Calculated properties

Formula	Case	Theory	Remark	Result
OH-terminated amorphous Al$_{2}$O$_{3}$ (7.2 OH nm⁻²)	MoCl5 adsorbed on a full inhibitor layer of pivalic acid (bound by tBuCOOH + OH* → C5H9O2* + H2O; 3.6 per nm²), less one molecule per cell,, 1.11 nm² supercell, gas pressure 10 Pa	transition-state theory on HSE06-D3(BJ)//r²SCAN+rVV10	not checked against measurements; one patch of a glass that a learned potential made; the slab has a lower form; with estimated vibrations	log10 of the fractional coverage of physisorbed or chemisorbed intact molecules in equilibrium with the gas at 400 °C, not counting reactions -6.5
TiN(100) (clean surface)	tricarbonyl(trimethylenemethane)ruthenium adsorbed on a full inhibitor layer of CF3COOH (bound by CF3COOH → C2O2F3* + ½ H2; 5.6 per nm²), 1.78 nm² supercell, gas pressure 10 Pa	transition-state theory on optB88-vdW//r²SCAN+rVV10	not checked against measurements; its electronic state is in doubt; with estimated vibrations	log10 of the fractional coverage of physisorbed or chemisorbed intact molecules in equilibrium with the gas at 250 °C, not counting reactions -10.9
a-Si$_{3}$N$_{4}$ with an areal density of 4.3 per nm² for NH$_{2}$ and 4.3 per nm² for NH	HfCl4 adsorbed on a full inhibitor layer of trichloro(propyl)silane (bound by Si(nPr)Cl3 + H* → SiC3H7Cl2* + HCl; 2.6 per nm²), less one molecule per cell,, 1.16 nm² supercell, gas pressure 10 Pa	transition-state theory on optB88-vdW//r²SCAN+rVV10	not checked against measurements; one patch of a glass that a learned potential made; the slab has a lower form; with estimated vibrations	log10 of the fractional coverage of physisorbed or chemisorbed intact molecules in equilibrium with the gas at 250 °C, not counting reactions -8.4
Mo(110) (clean surface)	tetrakis(dimethylamido)hafnium adsorbed on a full inhibitor layer of butylphosphonic acid (bound by BuPO3H2 → PC4H10O3* + ½ H2; 5.9 per nm²), less one molecule per cell,, 1.54 nm² supercell, gas pressure 10 Pa	transition-state theory on rev-vdW-DF2//r²SCAN+rVV10	not checked against measurements; the reference layer relaxed to a lower form; with estimated vibrations	log10 of the fractional coverage of physisorbed or chemisorbed intact molecules in equilibrium with the gas at 250 °C, not counting reactions -11.4
W(110) (clean surface)	SiH2I2 adsorbed on a full inhibitor layer of (dimethylamino)trimethylsilane (bound by SiMe3(NMe2) → SiC5H14N* + ½ H2; 2.0 per nm²), less one molecule per cell,, 1.48 nm² supercell, gas pressure 10 Pa	transition-state theory on r²SCAN+rVV10	not checked against measurements; with estimated vibrations	log10 of the fractional coverage of physisorbed or chemisorbed intact molecules in equilibrium with the gas at 400 °C, not counting reactions 0.0
OH-terminated amorphous SiO$_{2}$ (4.1 OH nm⁻²)	MoF6 adsorbed on a full inhibitor layer of butylphosphonic acid (bound by BuPO3H2 + OH* → PC4H10O3* + H2O; 3.4 per nm²), 1.45 nm² supercell, gas pressure 10 Pa	transition-state theory on HSE06-D3(BJ)//r²SCAN+rVV10	not checked against measurements; one patch of a glass that a learned potential made; the slab has a lower form; with estimated vibrations	log10 of the fractional coverage of physisorbed or chemisorbed intact molecules in equilibrium with the gas at 400 °C, not counting reactions -8.7
Cu(111) (clean surface)	bis(ethylcyclopentadienyl)ruthenium adsorbed on a full inhibitor layer of pyrrole (bound by pyrrole → C4H4N* + ½ H2; 4.0 per nm²), less one molecule per cell,, 1.48 nm² supercell, gas pressure 10 Pa	transition-state theory on optB88-vdW//r²SCAN+rVV10	not checked against measurements; with estimated vibrations	log10 of the fractional coverage of physisorbed or chemisorbed intact molecules in equilibrium with the gas at 250 °C, not counting reactions -3.2
Ru(0001) (clean surface)	tricarbonyl(2,3-dimethylbutadiene)ruthenium adsorbed on a full inhibitor layer of acetylacetone (enol) (bound by Hacac → C5H7O2* + ½ H2; 2.5 per nm²), less one molecule per cell,, 1.57 nm² supercell, gas pressure 10 Pa	transition-state theory on r²SCAN+rVV10	not checked against measurements; it binds more strongly between the inhibitors; the inhibitors move aside, over an unknown barrier; with estimated vibrations	log10 of the fractional coverage of physisorbed or chemisorbed intact molecules in equilibrium with the gas at 250 °C, not counting reactions -6.0
H-terminated Si(100)-(2×1), one H per surface dimer atom	bis(cyclopentadienyl)dimethylhafnium adsorbed, 1.18 nm² supercell, gas pressure 10 Pa	transition-state theory on HSE06-D3(BJ)//r²SCAN+rVV10	not checked against measurements	log10 of the fractional coverage of physisorbed or chemisorbed intact molecules in equilibrium with the gas at 250 °C, not counting reactions -7.7